KCaSbBr2Cl4 [C2, no. 5]
functional: DFT (PBEsol)
conduction-band effective mass: 1.06 m0

BeAs2 [C2/c, no. 15], at 16 GPa
functional: revTPSS
V/N: 16 A^3/atom

C4H12Br6O4Ta2 [P-1, no. 2], at 1.5 GPa
functional: HSE06+D3(BJ)
calculated band gap: 3.6 eV

HfTiVTa2C5 [Pm, no. 6], (001)-plane biaxial strain: +2.4%
functional: HSE06 hybrid DFT
calculated band gap: 0.0 eV

InGa3Al2N6 [C222]
functional: RS-DDH
calculated band gap: 3.2 eV

Mo2Co3Al [Cmmm, no. 65], at 2 GPa
functional: vdW-DF-cx
average DOS within approximately ±0.2 eV of the Fermi level: 0.793 states/eV per atom

Eu2MnH6 [P-3m1, no. 164]
functional: HSE06 hybrid DFT
remark: doubtful: it includes the strain energy of another functional's geometry
ΔHf: -0.4 eV per atom

CrRuIrGa [R3m, no. 160], +2% axial strain in the [1-100] direction
functional: r2SCAN meta-GGA
V/N: 14 A^3/atom